Calculations on the reaction CH2* → CH* + H* (decomposition of an adsorbed fragment; the group's H moves to a surface Ge atom that is two bonds from its site) bridging the two atoms of one dimer (Ge and Ge) on otherwise bare Ge(001)-(2×1) (A = 2.56 nm² per surface cell) with rev-vdW-DF2//r2SCAN+rVV10 (remark: not checked against measurements; other bonds change too; the initial surface has a lower form; the surface rearranged as it relaxed) yield a reaction energy of 1.22 eV. With RPBE//rev-vdW-DF2, we obtain for the decomposition of chemisorbed or physisorbed SiH2CH3 to surface-bound SiHCH3 and H on Si/Ti-terminated Ti5Si3(0001) (remark: not checked against measurements; the program warned about an electronic state) a reaction energy (each species adsorbed separately) of -0.44 eV. Calculations on the reaction Si-N + HBr → Si-Br + H-N of one molecule with one Si-N bond in amorphous Si28B24N54C8H10 cell representing SiBCN with 8 at.% H (at one 1.66 Å bond picked as typical, with the attacked Si bonded to 3 N and 1 C, and the leaving N to 1 B and 1 Si at an angle of 144° to the bond) with r2SCAN on r2SCAN+rVV10 geometries (remark: the same calculation in r2SCAN+rVV10 missed its lab check on reaction energies; the glass is a bond-switching model; other bonds change too; this glass's gap and easiest reactions may be those of defects; the molecule splits at another bond first; the attacked bond doesn't fully break) yield a reaction energy (from the free gas and the empty glass, negative if favourable) of 2.98 eV. Calculations on CH3OH(ads) → CH3O(ads) + H(ads) on Ir(111) at a CO precoverage of 7.8 nm⁻² (in-plane cell area 1.03 nm²) with rev-vdW-DF2 (remark: not checked against measurements; the layer rearranges into a higher form than its reference, and a lower one may exist) yield a reaction energy (each species adsorbed separately) of 0.19 eV. Calculations on AlI3_ads + CuCl_ads → AlClI3_ads + Cu_ads on mixed Al/Cu-terminated η2-CuAl(001) (b < c < a) with rev-vdW-DF2 (remark: this method puts whole depositions too far uphill) yield a reaction energy (each species adsorbed separately) of 0.26 eV. Calculations on the reaction N2H4* → 2 NH2* on Ru(0001) precovered with 1.3 hfac per nm² (1.59 nm² cell, hfac: hexafluoroacetylacetonate) with r2SCAN+rVV10//rev-vdW-DF2 (remark: not checked against measurements) yield a reaction energy (each species adsorbed separately) of -1.11 eV. With r2SCAN+rVV10//rev-vdW-DF2, we obtain for the reaction Si3H8* → SiH3SiHSiH3* + H* on Si-terminated PtSi(011) (axes b < a < c) precovered with 5.1 F per nm² (1.58 nm² cell) (remark: not checked against measurements; it may split as it lands) a reaction energy (each species adsorbed separately) of -0.05 eV. Calculations on the surface reaction H2O(ads) + I(ads) → HI(ads) + OH(ads) on Mo(321) bearing 6.3 preadsorbed I per nm² (in-plane cell area 1.11 nm²) with RPBE//rev-vdW-DF2 (remark: not checked against measurements; an adsorbed state may be short-lived) yield a reaction energy (each species adsorbed separately) of 0.77 eV. Calculations on the reaction SiH4* + Cl* → SiH3* + HCl* on Si-terminated MnP-type RhSi(011) (axes b < a < c) precovered with 8.8 Cl per nm² (1.58 nm² cell) with RPBE//rev-vdW-DF2 (remark: not checked against measurements) yield a reaction energy (each species adsorbed separately) of 0.16 eV. With RPBE//rev-vdW-DF2, we obtain for the reaction CH3OH* → CH3* + OH* on Rh(111) precovered with 1.9 (MeCp) per nm² (in-plane cell area 1.57 nm²) (remark: not checked against measurements) a reaction energy (each species adsorbed separately) of 0.03 eV. Calculations on SiH3CH3* → SiH2CH3* + H* on NiSi(111) (Ni/Si-terminated) with 1.9 nm⁻² of preadsorbed acetylacetonate (1.54 nm² cell, acac: acetylacetonate) with rev-vdW-DF2 (remark: not checked against measurements) yield a reaction energy (each species adsorbed separately) of -0.98 eV. Calculations on the decomposition of chemisorbed or physisorbed Hf(NH)F to surface-bound HfNF and H on Hf/N-terminated HfN(100) with RPBE//rev-vdW-DF2 (remark: this method puts whole depositions too far uphill) yield a reaction energy (each species adsorbed separately) of 0.32 eV. Calculations on the reaction H2O* → OH* + H* on Al-terminated NiAl(100) with rev-vdW-DF2 (remark: not checked against measurements) yield a reaction energy (each species adsorbed separately) of -1.54 eV. With RPBE//rev-vdW-DF2, we obtain for the decomposition of chemisorbed or physisorbed CH4 to surface-bound CH3 and H on Al/Ru-terminated RuAl(110) (remark: not checked against measurements) a reaction energy (each species adsorbed separately) of 0.13 eV. Calculations on MoO2I* dissociation to MoOI* and O* on Mo/Si-terminated t-MoSi2(110) with optB88-vdW//rev-vdW-DF2 (remark: this method puts whole depositions too far uphill) yield a reaction energy (each species adsorbed separately) of -0.08 eV. Calculations on the reaction O-H* + O-SiH3* → (O)2SiH2* + H2 (later ligand exchange; following O-H* + SiH3(NiPr2) → O-SiH3* + HNiPr2; the grafted Si is bonded to one O of the surface) on monoclinic HfO2(001) hydroxylated to 7.6 bridging OH/nm² (in-plane supercell area of 1.06 nm²) with RPBE//r2SCAN+rVV10 (remark: not checked against measurements) yield a reaction energy (to the separated products, at the best site found) of -0.60 eV. Calculations on Al(CH3)Cl2* → Al(CH3)Cl* + Cl* on Al/Cu-terminated θ-CuAl2(101) with optB88-vdW//rev-vdW-DF2 (remark: this method puts whole depositions too far uphill) yield a reaction energy (each species adsorbed separately) of 0.08 eV. With RPBE//r2SCAN+rVV10, we obtain for the ligand transfer F* + BCl3 → Cl* + BFCl2, which hands Cl to a top La atom (originally bonded to 9 F; already with 2 Cl in place of as many F) on LaF3(0001) surface (surface area of 1.33 nm² per cell) (remark: not checked against measurements; other bonds change too) a reaction energy (from the most strongly bound state found to the separated products) of 0.07 eV. With r2SCAN+rVV10, we obtain for the reaction Cl* + H* → HCl(g) (recombinative desorption) at two bonded surface atoms (Ga-Cl and Sb-H) on otherwise clean GaSb(110) surface (A = 1.58 nm² per surface cell) (remark: not checked against measurements) a reaction energy (to the separated products) of 1.14 eV, a reaction energy (to the adsorbed products, before desorption) of 0.85 eV and a desorption energy of the gaseous product of 0.29 eV. Calculations on the reaction cyclo[C(O)CH2CH2CHCHCH2CH2CH]* + O* → cyclo[C(O)CH2CH2CCHCH2CH2CH]* + OH* on Pt(111) with RPBE//rev-vdW-DF2 (remark: not checked against measurements) yield a reaction energy (each species adsorbed separately) of 0.05 eV. With RPBE//r2SCAN+rVV10, we obtain for the etch step (*O)SiF3 + HF(g) + NH3(g) → *OH + NH3(g) + SiF4(g) (HF breaking the last Si-O back bond, with NH3 as the proton's relay; once the site has reacted with 2 HF) on amorphous SiO2 slab with an areal density of 4.1 OH per nm² (four-coordinate silicon site, initial bond distances 1.57, 1.57 and 1.57 Å to fluorine and 1.59 Å to oxygen, 1.45 nm² cell) (remark: not checked against measurements; a structure isn't fully relaxed; one patch of a glass that a learned potential made; one site of one small amorphous model; the surface is metastable, as it has a lower form) a reaction energy (from the separated reactants to the separated products) of -0.32 eV, a reaction energy (from the separated reactants to the separated products, at the best site found) of -0.27 eV and a reaction energy (from the separated reactants to the adsorbed products, before desorption) of -0.27 eV. Calculations on the etch step *OH + *OH → *O + H2O(g) (H2O forming from OH and a neighbouring OH; once the site has reacted with 2 HCl) on clean (110) surface of IrO2 (surface area of 1.20 nm² per cell) with RPBE//r2SCAN+rVV10 (remark: not checked against measurements; a structure isn't fully relaxed; its electronic state is in doubt; the initial surface may have a lower form) yield a reaction energy (to the separated products) of 2.58 eV. With rev-vdW-DF2, we obtain for Br atom transfer from adsorbed SiBr3N(CH3)2 to the Si-terminated Mo5Si3(110) surface, leaving SiBr2N(CH3)2* (remark: not checked against measurements) a reaction energy (each species adsorbed separately) of -1.89 eV. Calculations on the etch step HBr(g) → Br (on 1 Zr) + H (on 1 O) (HBr splitting its H-Br bond, starting over Zr and O) on fluorinated monoclinic ZrO2(001), with 7.5 bridging F per nm² (simulation cell of 1.07 nm²) with rev-vdW-DF2//r2SCAN+rVV10 (remark: not checked against measurements) yield a reaction energy (from the separated reactants to the product) of -1.12 eV. With r2SCAN+rVV10//rev-vdW-DF2, we obtain for the decomposition of chemisorbed or physisorbed CH3CH2CHC to surface-bound CH3CHCHC and H on Co/Si-terminated CoSi2(110) (remark: not checked against measurements) a reaction energy (each species adsorbed separately) of -0.16 eV. Calculations on the reaction Si-C + H2S → Si-SH + H-C of one molecule with one Si-C bond in Si42C10O64 model of amorphous silicon oxycarbide containing 9 at.% carbon and no hydrogen (mean of representative bonds, n = 3) with PBE0-D3(BJ) on r2SCAN+rVV10 geometries (remark: the same calculation in r2SCAN+rVV10 missed its lab check on reaction energies; the glass is a bond-switching model; many such bonds gave no path) yield a reaction energy (from the free gas and the empty glass, negative if favourable) of 1.03 eV. Calculations on the etch step (*Si)(*SiH)2Si• + IF5(g) → (*Si)(*SiH)2SiF + IF4(g) (the dangling bond taking F from IF5) on Si(110) surface with each topmost Si atom bonded to one H atom (simulation cell of 1.25 nm²) with HSE06-D3(BJ)//r2SCAN+rVV10 (remark: not checked against measurements; a state is metallic, and so sensitive to the k-mesh; its electronic state is in doubt) yield a reaction energy (from the separated reactants to the adsorbed products, before desorption) of -2.05 eV and a desorption energy of the gaseous product of 0.33 eV. Calculations on the reaction Al(MeCp)I* → Al(MeCp)* + I* on Al-terminated D023-ZrAl3(110) with r2SCAN+rVV10//rev-vdW-DF2 (remark: this method puts whole depositions too far uphill) yield a reaction energy (each species adsorbed separately) of -0.23 eV. Calculations on the etch step *YF3 + *O + HF(g) + H2O(g) → *YF3-F + *O-H + H2O(g) (HF splitting its H-F bond over YF3 and O, with H2O as the proton's relay) on fluorinated bixbyite-phase Y2O3(111), surface F density 9.3 nm⁻² (simulation cell of 1.94 nm²) with RPBE//r2SCAN+rVV10 (remark: not checked against measurements; an adsorbed atom ends beneath the surface; the surface has many forms, and lower ones may exist) yield a reaction energy (from the separated reactants to the separated products, at the best site found) of -0.17 eV. With r2SCAN+rVV10, we obtain for the reaction Hf-O + CH3OH → Hf-OCH3 + H-O of one molecule with one Hf-O bond in amorphous HfSiO4 (at one 1.87 Å bond picked for a low product, with the attacked Hf bonded to 6 O, and the leaving O to 2 Hf at an angle of 149° to the bond) (remark: this method missed its lab check on reaction energies; a learned potential made the glass; other bonds change too; the search is unsure in glasses with a metal; the attacked bond doesn't fully break) a reaction energy (from the free gas and the empty glass, negative if favourable) of -1.50 eV. Calculations on the etch step (*Ge)(*GeF)(*Si)SiF → (*Ge)(*Si)SiF2 + *Ge (F moving from its neighbour; once the site has reacted with 1 F2) on bare p(2×2)-reconstructed Si0.5Ge0.5(100) with buckled dimers (simulation cell of 1.22 nm²) with HSE06-D3(BJ)//r2SCAN+rVV10 (remark: not checked against measurements; one random arrangement of the alloy) yield a reaction energy of 0.13 eV. Calculations on the reaction O-InCl2* + H2O → O-InCl(OH)* + HCl (co-reactant's ligand exchange; following O-H* + InCl3 → O-InCl2* + HCl; the grafted In is bonded to one O and one OH of the surface) on hydroxylated rutile SnO2(110), with 4.7 terminal OH and 4.7 bridging OH per nm² (1.29 nm² cell) with HSE06-D3(BJ)//r2SCAN+rVV10 (remark: not checked against measurements; other bonds change too; sensitive to the slab's thickness) yield a reaction energy (from the separated reactants to the separated products) of 0.65 eV and a desorption energy of the gaseous product of 0.45 eV.